Simulation summary

Within HSE06 (relaxed in HSE06), the F dopant at the O site of amorphous In-Zn-O with cation ratio In:Zn = 1:1 (O site, original bond lengths 1.93 Å (Zn) and 2.11, 2.13, 2.62 Å (In)) (remark: a learned potential made the glass; not checked against measurements; one site in one model) is found to have a reaction energy of filling the O vacancy (negative if favourable) (from ½F2, charge 0 when empty and +1 when filled, Fermi level at the conduction band minimum) of -4.26 eV and a reaction energy of filling the O vacancy (negative if favourable) (from ½F2, charge +2 when empty and +1 when filled, Fermi level at the conduction band minimum) of -4.26 eV. Within HSE06 hybrid DFT, a single F-for-O substitution in a low-density model of amorphous InGaZnO4 at 4.75 g/cm³ (O site, first coordination shell in the undefected structure: 2 Ga (1.83, 1.85 Å) + 1 Zn (1.90 Å)) (remark: a learned potential made the glass; not checked against measurements; one site in one model) is found to have a reaction energy of filling the O vacancy (negative if favourable) (from ½F2, charge 0 when empty and +1 when filled, Fermi level at the conduction band minimum) of -4.24 eV and a reaction energy of filling the O vacancy (negative if favourable) (from ½F2, charge +2 when empty and +1 when filled, Fermi level at the conduction band minimum) of -5.00 eV. Within HSE06 hybrid DFT, N_O in amorphous In-Ga-Zn-O (In:Ga:Zn = 3:1:1) (site: O, original coordination: 4 In (2.12, 2.24, 2.34, 2.37 Å)) (remark: a learned potential made the glass; not checked against measurements, and a related check on crystals missed; one site in one model) is found to have a reaction energy of filling the O vacancy (negative if favourable) (from ½N2, charge 0 when empty and -1 when filled, Fermi level at the conduction band minimum) of 0.88 eV and a reaction energy of filling the O vacancy (negative if favourable) (from ½N2, charge +2 when empty and -1 when filled, Fermi level at the conduction band minimum) of 1.88 eV. Within DD-PBE0, N_O in amorphous In-Ga-Zn-O (In:Ga:Zn = 2:1:1) (on a host O site, original nearest neighbours Zn (1.99 Å), Zn (2.02 Å), In (2.15 Å) and In (2.17 Å)) (remark: a learned potential made the glass; not checked against measurements, and a related check on crystals missed; one site in one model) is found to have a reaction energy of filling the O vacancy (negative if favourable) (from ½N2, charge 0 when empty and -1 when filled, Fermi level at the conduction band minimum) of -0.33 eV and a reaction energy of filling the O vacancy (negative if favourable) (from ½N2, charge +2 when empty and -1 when filled, Fermi level at the conduction band minimum) of -1.66 eV.